Task: estimate the r²SCAN result for TiFeH2 [Pmma].
Answer: electronic density of states near the Fermi level (within about 0.2 eV) 0.327 states/eV per atom, spin polarization near the Fermi level 32.52 % and max. atomic spin moment ms 1.819 μB